Compound & Case & Method & Remark & ΔG‡(TS2, H transfer) measured from the separated reactants at 25 °C [kJ/mol] & Gibbs free energy of TS3 (Ge-O bond cleavage and H transfer) relative to the separated reactants at 25 °C [kJ/mol] \\
\hline
cleavage of the Ge–O bond by aqueous F⁻ in the Ge(SiH₃)₃-OH cluster model of SiGe & plus 3 explicit H2O, etchant conc. 1 M, proceeding associatively & r2SCAN-D4/SMD//B3LYP-D4 & this method missed its lab check; in ωB97M-V/SMD it lies below a neighboring minimum, so is no barrier from that side & 60.1 & 69.2 \\